Calculated properties

NH₃ adsorbed on amorphous Al₂O₃ with 7.2 F per nm² (adsorbed as the whole molecule, 0.90 per square nanometre) was studied in ωB97M-V//r2SCAN+rVV10 (remark: not checked against measurements; one small patch, and a learned potential made the glass; the surface is metastable, as it has a lower form; a bond of the surface opens), where its adsorption energy, negative when adsorption is favourable equals -1.72 eV.
Within optB88-vdW, SiCl4 adsorbed on bare C54-TiSi2(001) (coverage 0.64 per nm², intact) (remark: not checked against measurements; the thin slab distorts; the surface is metastable, as it has a lower form; at best metastable, as a reacted form is lower in r2SCAN+rVV10) is found to have an adsorption energy, negative when adsorption is favourable of -0.80 eV.
Within rev-vdW-DF2, cyclic CH₂CH₂CH₂CHCH adsorbed on Al-terminated RuAl(100) (remark: this method missed its lab check) is found to have a surface binding energy of the adsorbate, Eb (negative if bound) of -1.04 eV and a formation energy referenced to gas-phase CH₄ and H₂ of 3.76 eV.
Within ωB97M-V//r2SCAN+rVV10, EtSH adsorbed on bare wurtzite ZnO(10-10) (coverage 0.75 per nm², intact) (remark: not checked against measurements; at best metastable, as a reacted form is lower in r2SCAN+rVV10) is found to have an adsorption energy, negative when adsorption is favourable of -1.16 eV.